First-principles data

According to r2SCAN + one-dimensional multiphonon theory with HSE06 coupling, Mo_Ga in β-Ga2O3 in C2/m (Ga site, CN = 4 (O), d_avg = 1.84 Å, M = 0 μB (q = +3), 1 μB (q = +2), metastable at q = +2) (remark: from an extrapolated curve; other routes probably dominate; such values missed their lab check badly, and real capture can be far faster) has a direct non-radiative multiphonon capture cross-section for electrons at 300 K, defect initially in charge state +3 of 7e-15 cm².
At the DD-r2SCAN + one-dimensional multiphonon theory with HSE06 coupling level, interstitial Mo in alpha-Al2O3 in R-3c (net spin 1 μB at charge +1 and 0 μB at charge 0) (remark: other routes probably dominate; depends on where the coupling is taken; such values missed their lab check badly, and real capture can be far faster) shows a direct non-radiative multiphonon capture cross-section for electrons at 300 K, defect initially in charge state +1 of 5.7e-20 cm².
At the HISS + one-dimensional multiphonon theory with HSE06 coupling level, Fe_Ga-V_N in wurtzite GaN (N↑ − N↓ equivalent to 4 μB at q = +2 and 5 μB at q = +1) (remark: from an extrapolated curve; such values missed their lab check badly, and real capture can be far faster) shows a direct multiphonon hole capture cross-section at 300 K, charge state +1 of 4.8e-18 cm².
At the HSE06 + one-dimensional multiphonon theory level, Mo_Cd in sphalerite-type CdTe (N↑ − N↓ equivalent to 2 μB at q = +2 and 3 μB at q = +1) (remark: from an extrapolated curve; other routes probably dominate; such values missed their lab check badly, and real capture can be far faster) shows a direct non-radiative multiphonon capture cross-section for electrons at 300 K, defect initially in charge state +2 of 5.1e-22 cm², a direct non-radiative multiphonon capture cross-section for electrons at 450 K, defect initially in charge state +2 of 6.2e-20 cm², a nonradiative electron capture coefficient at 300 K, direct multiphonon emission, for a center initially in charge state +2 of 1.9e-14 cm³/s and an apparent activation energy for thermally activated electron capture, from σn(T) near 300 K, capture at charge +2 of 0.36 eV.
According to r2SCAN + one-dimensional multiphonon theory with HSE06 coupling, a vacancy of Sc in cubic Sc2O3 in Ia-3 (on the Sc site with 6 O neighbours at a mean 2.12 Å, net spin 1 μB at charge +2 and 0 μB at charge +1) (remark: the same atoms are lower as another defect; the spin is unsure; may be a broken-symmetry spin state; from an extrapolated curve; such values missed their lab check badly, and real capture can be far faster) has a direct multiphonon hole capture cross-section at 300 K, charge state +1 of 1.4e-20 cm².
According to r2SCAN + one-dimensional multiphonon theory with HSE06 coupling, Si_Al-V_N in w-AlN (spin-polarized, total moment 1 μB at charge state -1 and 0 μB at charge state -2, not the lowest-energy structure but a metastable one at charge state -1) (remark: one charge is never the lowest (negative U); such values missed their lab check badly, and real capture can be far faster) has a direct non-radiative multiphonon capture cross-section for electrons at 300 K, defect initially in charge state -1 of 2.8e-18 cm².
According to HISS + one-dimensional multiphonon theory with HSE06 coupling, W_Ti in antiferrodistortive SrTiO3 (N↑ − N↓ equivalent to 0 μB at q = +2 and 1 μB at q = +1) (remark: depends on the cell's size; may include a distortion of the host itself; other routes probably dominate; such values missed their lab check badly, and real capture can be far faster) has a direct non-radiative multiphonon capture cross-section for electrons at 300 K, defect initially in charge state +2 of 4.1e-15 cm².
At the HISS + one-dimensional multiphonon theory with HSE06 coupling level, Ir_Ti in rutile TiO2 in P4_2/mnm (N↑ − N↓ equivalent to 2 μB at q = +3 and 3 μB at q = +2) (remark: the spin is unsure; the carrier changes its orbital on the way; depends on the cell's size; the host also self-traps holes; from an extrapolated curve; other routes probably dominate; such values missed their lab check badly, and real capture can be far faster) shows a direct multiphonon hole capture cross-section at 300 K, charge state +2 of 2.5e-20 cm².